First-principles data

- cobalt(III) oxide (I4̄m2, No. 119): the RPA on the spins' coupling (on r2SCAN+U's orbitals) RPA ferromagnetic stabilization energy -373 meV per magnetic atom
- Mn₂MgSr₂P₂O₂ (I4/mmm, No. 139): the RPA on the spins' coupling (on r2SCAN+U's orbitals) RPA ferromagnetic stabilization energy -481 meV per magnetic atom
- V₂P₄S₁₃ (P1̄, No. 2): the RPA on the spins' coupling (on r2SCAN+U's orbitals) (remark: too small to rank the orders) RPA ferromagnetic stabilization energy -1 meV per magnetic atom
- MoGaLi₂O₄ (P2/c, No. 13): the RPA on the spins' coupling (on r2SCAN+U's orbitals) RPA ferromagnetic stabilization energy -902 meV per magnetic atom
- LiNbO3-type manganese titanate: the RPA on the spins' coupling (on r2SCAN+U's orbitals) RPA ferromagnetic stabilization energy -19 meV per magnetic atom, RPA superexchange coupling across one anion -3.2 meV
- CrSrO₂ (P4/mmm, No. 123): the RPA on the spins' coupling (on r2SCAN+U's orbitals) RPA ferromagnetic stabilization energy -244 meV per magnetic atom
- Mo₄Cr₂O₉ (P3̄c1, No. 165): the RPA on the spins' coupling (on r2SCAN+U's orbitals) RPA ferromagnetic stabilization energy -354 meV per magnetic atom
- Ga3MoO6 (Cm): the RPA on the spins' coupling (on r2SCAN+U's orbitals) RPA ferromagnetic stabilization energy -155 meV per magnetic atom
- V₆Si₄O₁₃F₂ (P1̄, No. 2): the RPA on the spins' coupling (on r2SCAN+U's orbitals) RPA ferromagnetic stabilization energy -262 meV per magnetic atom
- CsLiMn2P2 (P4/nmm), u: 6.0: the RPA on the spins' coupling (on r2SCAN+U's orbitals) RPA ferromagnetic stabilization energy -342 meV per magnetic atom
- weberite-type CrNiAg₂F₇: the RPA on the spins' coupling (on r2SCAN+U's orbitals) (remark: too small to rank the orders) RPA ferromagnetic stabilization energy -1 meV per magnetic atom
- Ca2VO3 (P-3m1): the RPA on the spins' coupling (on r2SCAN+U's orbitals) RPA ferromagnetic stabilization energy -85 meV per magnetic atom
- Mo₁₀MgAg₆O₃₃ (P1, No. 1): the RPA on the spins' coupling (on r2SCAN+U's orbitals) (remark: too small to rank the orders) RPA ferromagnetic stabilization energy -1 meV per magnetic atom
- Li₂NiMnP₂O₈ (P2₁/m, No. 11): the RPA on the spins' coupling (on r2SCAN+U's orbitals) RPA ferromagnetic stabilization energy -10 meV per magnetic atom, RPA superexchange coupling across one anion -2.4 meV
- V₃LiOF₁₁ (P2₁, No. 4): the RPA on the spins' coupling (on r2SCAN+U's orbitals) (remark: too small to rank the orders) RPA ferromagnetic stabilization energy -2 meV per magnetic atom
- CrMoO3 (R-3): the RPA on the spins' coupling (on r2SCAN+U's orbitals) RPA ferromagnetic stabilization energy -298 meV per magnetic atom
- FeSeCl7 (P1): the RPA on the spins' coupling (on r2SCAN+U's orbitals) (remark: too small to rank the orders) RPA ferromagnetic stabilization energy 0.0 meV per magnetic atom
- FeNiCs₂O₄ (R3̄, No. 148): the RPA on the spins' coupling (on r2SCAN+U's orbitals) RPA ferromagnetic stabilization energy -370 meV per magnetic atom
- FeCN3H6S2 (C2/m): the RPA on the spins' coupling (on r2SCAN+U's orbitals) RPA ferromagnetic stabilization energy -571 meV per magnetic atom
- OsCuCa₃O₆ (R3̄c, No. 167): the RPA on the spins' coupling (on r2SCAN+U's orbitals) RPA ferromagnetic stabilization energy -11 meV per magnetic atom